DFT results

Calculations on Sc₂Se₃ (scandium(III) selenide) in C2/m with PBEsol (remark: doubtful) yield a static permittivity of 23.

In the lab, MgWO4 (wolframite, P2/c) shows a band gap of 4.06 eV (direct, optical absorption). With PBEsol, we obtain for MgWO₄ (magnesium tungsten oxide) in P2₁/c a computed band gap of 5.2 eV.

Calculations on Ge2RuNbO6 in R3 with vdW-DF2 yield a net moment of 0.1 μB per atom.

Calculations on K2InBiIBr5 in P1 with r2SCAN yield a volume of 40 Å³ per atom.

With optB86b-vdW, we obtain for TaIrPtZn in I4̄m2 a density of states within about 0.2 eV of the Fermi level of 0.281 states/eV per atom and a mean Fermi velocity of 3.148 10⁵ m/s.

With r2SCAN, we obtain for Ta₂Cu in I4/mcm a resistivity from phonons at 300 K (in the basal plane) of 42.90 μΩ cm, a resistivity from phonons at 300 K (along c) of 35.24 μΩ cm, an electron-phonon coupling constant λ of 0.453 and an electrons' mean free path at 300 K of 3.917 nm.

With PBEsol+DMFT, we obtain for MnSn₂ (manganese distannide) in P4/mmm (remark: not the ground state) a computed band gap of 0.0 eV.

Calculations on Sr₃PbSe₄ in P4/mmm (biaxial ε∥ = +0.5%, (001) plane) with r2SCAN+rVV10 yield an energy relative to the unstrained cell of 0.582 meV/atom and a mean in-plane stress, positive in tension of 0.614 GPa.